At the AMSET without the carriers' screening of phonons (r2SCAN's bands fitted to HSE06's, with spin-orbit coupling) level, BeNaSb [P6₃/mmc] (temperature: 900, bands: hse06, carriers: electrons, doping: 19) shows an AMSET-calculated electron mobility μ_e at 900 K of 16 cm²/Vs, an electron mobility μ_e at 900 K along the second-highest-mobility axis (AMSET) of 13 cm²/Vs, a relative contribution of polar optical phonons to electron scattering in the pure crystal at 900 K of 80 %, an electron POP scattering rate at 900 K (undoped crystal) of 175.4 per ps, an electron drift mobility μ computed using AMSET at a carrier density of 10¹⁹ cm⁻³ and 900 K of 14 cm²/Vs and an electrical conductivity at an electron concentration of 10¹⁹ cm⁻³ and 900 K (AMSET) of 23 S/cm.

At the AMSET without the carriers' screening of phonons (r2SCAN's bands fitted to HSE06's, with spin-orbit coupling) level, O₄Pb₂Sn [P4₂/mbc] shows an AMSET-calculated electron mobility μ_e at 900 K of 5 cm²/Vs, an AMSET-calculated power factor (PF) at 900 K, maximised over electron concentration of 3.5 μW/(cm K²), a thermoelectric power from AMSET for 10¹⁹ electrons/cm³ at 900 K of -358 uV/K, a zT_max (n-type, 900 K, assumed κ_lat) of 0.21, an electron mobility μ_e at 900 K along the second-highest-mobility axis (AMSET) of 4 cm²/Vs and an electron POP scattering rate at 900 K (undoped crystal) of 444.2 per ps.

According to AMSET without the carriers' screening of phonons (r2SCAN's bands fitted to HSE06's, with spin-orbit coupling), Ga₂GeN₄Zn [I-42m] has an AMSET-calculated electron mobility μ_e at 900 K of 71 cm²/Vs, an AMSET-calculated power factor (PF) at 900 K, maximised over electron concentration of 5.1 μW/(cm K²), a thermoelectric power from AMSET for 10¹⁹ electrons/cm³ at 900 K of -223 uV/K, a zT_max (n-type, 900 K, assumed κ_lat) of 0.34, an electron mobility μ_e at 900 K along the second-highest-mobility axis (AMSET) of 69 cm²/Vs and an electron POP scattering rate at 900 K (undoped crystal) of 103.8 per ps.

According to AMSET without the carriers' screening of phonons (r2SCAN's bands fitted to HSE06's, with spin-orbit coupling), BaGa₄O₇ [C2/c] has an AMSET-calculated electron mobility μ_e at 900 K of 7 cm²/Vs, an AMSET-calculated power factor (PF) at 900 K, maximised over electron concentration of 1.9 μW/(cm K²), a thermoelectric power from AMSET for 10¹⁹ electrons/cm³ at 900 K of -312 uV/K, a zT_max (n-type, 900 K, assumed κ_lat) of 0.15, an electron mobility μ_e at 900 K along the second-highest-mobility axis (AMSET) of 7 cm²/Vs and an electron POP scattering rate at 900 K (undoped crystal) of 642.1 per ps.